DFT results

r2SCAN molecular dynamics run on fluorinated cubic bixbyite In2O3(111) with 3.4 bridging F/nm², recoil ejection of InF from the surface, collective outward surface-normal recoil of 12.94 eV on InF with its co-shared ligands, 3 In-O, 2 In-F and 2 F-In substrate bonds, In 1.50 Å below the highest atom, 1.78 nm² cell, 0 K, one trajectory, ejecta = kicked atoms and ligands that came along, less those that separated finished: greatest force pulling the departing fragment back = 5.37 eV/Å, rise of the departing fragment at the greatest force = 0.75 Å
r2SCAN molecular dynamics run on (-111) facet of monoclinic ZrO2, bare before replacement of O by 2 F at 0.8 nm⁻², recoil ejection of ZrF from the surface, collective outward surface-normal recoil of 21.11 eV on ZrF with its co-shared ligands, 5 Zr-O, 1 Zr-F and 1 F-Zr substrate bonds, Zr 1.15 Å below the highest atom, 1.33 nm² cell, 0 K, one trajectory, ejecta = kicked atoms and ligands that came along, less those that separated (remark: may be off, as the trajectory didn't conserve energy well) finished: greatest force pulling the departing fragment back = 8.23 eV/Å, rise of the departing fragment at the greatest force = 2.36 Å